DFT (r2SCAN) predicts that Cr6CN3 (space group P1) has an average Cr Bader charge of 1.08 e, an average C Bader charge of -1.62 e and an average N Bader charge of -1.63 e.
r2SCAN+rVV10 shifted to the HSE06 gap gives KBaI2Br (space group Cmcm) a real part of the refractive index for E ∥ a at 589 nm of 1.86, a RI at 589 nm (along b) of 1.85 and a refractive index along the c axis at 589 nm of 1.82.
r2SCAN+rVV10 shifted to the HSE06 gap predicts that K2La2PaS6 (space group C2/m) has a refractive index at 589 nm normal to the ab plane of 2.07, a real part of the refractive index for E ∥ a at 589 nm of 2.69 and a RI at 589 nm (along b) of 2.74.
hybrid DFT (HSE06) predicts that RbThSe2F (space group P21/m) has a theoretical bandgap energy of 3.39 eV.
r2SCAN+U predicts that FePtO4 (space group I4_1md) has an abs(m_spin) on Fe (SOC) of 3.90 Bohr magnetons, an abs(m_spin) on Pt (SOC) of 0.26 Bohr magnetons and a net spin magnetic moment including spin–orbit interaction of 0.86 μB per formula unit.
DFT (r2SCAN) gives LaYPd5Ga2 (space group P4/mmm) a D(E_F) of 0.53 per eV per atom.
DFT (r2SCAN) gives BaLaCuO3 (space group Cmcm) (remark: elastically unstable) an elastic tensor component C44 of -8.5 GPa, an elastic tensor component C55 of 26.5 GPa and an elastic tensor component C66 of 19.9 GPa.
DFT (r2SCAN) gives In3Sn (space group Fm-3m) an interband ε_2 at 0.5 eV of 41, an interband ε_2 at 0.75 eV of 39, an interband ε_2 at 1 eV of 40, an interband ε_2 at 1.25 eV of 58, an interband ε_2 at 1.5 eV of 47 and an interband ε_2 at 2 eV of 19.
DFT (r2SCAN) predicts that YCuSnSe3 (space group Cmcm) has an E_form of -1.07 eV/atom.
DFT (r2SCAN) predicts that Fe5Co2 (space group C2/m) has a G-modulus of 98.9 GPa, an elastic modulus (E) of 253 GPa, a negative ratio of transverse to axial strain of 0.28, a mass per unit volume of 8.21 g/cm^3, a bulk modulus of 191 GPa and a universal anisotropic index of 0.58.
DFT (r2SCAN) gives La2ZnGe6 (space group Cmce) an avg. Bader vol. (La) of 22.5 Å^3, an avg. Bader vol. (Zn) of 15.4 Å^3 and an avg. Bader vol. (Ge) of 22.7 Å^3.
r2SCAN+rVV10 predicts that FeIn2Te3Se (space group P1) has a theoretical bandgap energy of 0.51 eV.
DFT (r2SCAN) gives Cr3Al8 (space group C2/m) an elastic tensor component C46 of -9.1 GPa.
DFT (r2SCAN) predicts that Nd2Co2Al (space group Immm) has a μ_Nd (excl. 4f moments) of -0.10 Bohr magnetons and a μ_Co (excl. 4f moments) of 1.51 Bohr magnetons.
DFT (r2SCAN) predicts that U2SnN2 (space group I4/mmm) has an ω_p of 2.95 eV, an RMS Fermi velocity of 2.71 ×10⁵ m/s, a ρ_0 × λ of 23.3 ×10⁻¹⁶ Ω m², a smallest intraband plasma frequency of 1.09 eV, a maximum Drude plasma frequency of 3.53 eV and a ρλ along the most favorable axis of 17.6 ×10⁻¹⁶ Ω m².
DFT (r2SCAN) predicts that Y4RuZn (space group C2/c) has a cell volume per atom of 26.3 Å³/atom.